Q: What does TASK give for V_Ga near the interface of SiO2 on the polar faces of GaN (6.0 Å deep in GaN from interface 1, the Ga-polar (0001) face of GaN in contact with SiO2, 4-fold N coordinated) (remark: one site in one model; the defect moves or rebonds away from this site; not converged with the cell's size; an unsure charge correction; the same calculation in HSE06 missed its lab check)?
A: The +3/0 trap level above the GaN valence band edge is 0.23 eV.